DFT results

formula & space group & theory & incompressibility [GPa] \\
\hline
Bi$_{8}$Te$_{3}$ & #166 & GFN1-xTB (tight binding) & 69 \\
YCuS$_{2}$ & #12 & PET-OMAD-S (machine-learned potential) & 71 \\